Calculated properties

We ran HSE06 on the (001) face of PtGeTe (P2_13) (9.4 Å film) (remark: doubtful: it includes the strain energy of another functional's geometry) and found that its specific surface energy is 0.79 J/m².

We ran HSE06 on the (010) surface of Y6AuSe5 (C2/m) (12.1 Å film) and found that its DOS within ~0.2 eV of E_F is 0.321 states/eV per atom.

We ran PBEsol on a neutral vacancy on the sulfur sublattice (site 1 of 3) in a sheet of Nb2RhS6 (45-atom cell) and found that its DOS within ~0.4 eV of E_F is 0.351 states/eV per atom.

When a neutral vacancy on the selenium sublattice (site 2 of 3) in Cd2HgSe3 (P2_1) (24-atom cell, from the pure elements) is calculated with MACE-MPA-0 (machine-learned potential), the formation energy is 1.61 eV.

When PdPt3Sn8 (Pm-3m) is calculated with r2SCAN-L, the E_f is -0.36 eV/atom.

We ran rMS-RPBEl on the (100) face of W2IrRh (I4/mmm) (7.7 Å film) and found that its DOS within ~0.2 eV of E_F is 0.933 states/eV per atom.

We ran optPBE-vdW on a substitutional arsenic impurity at the sulfur site (site 2 of 3) in ordered PtS0.75SeTe0.25 (P1) (1 in 6) and found that its calculated E_gap (HOMO-LUMO) is 0.000 eV.

We ran Stillinger-Weber (force field) on Cd3Zn2S2Se3 (R3m) and found that its C44 is 29.07 GPa, its VRH Poisson's ratio is 0.283, its polycrystalline P-wave velocity is 4.601 km/s, its polycrystalline transverse sound velocity is 2.533 km/s and its Debye temperature derived from elastic moduli is 290.1 K.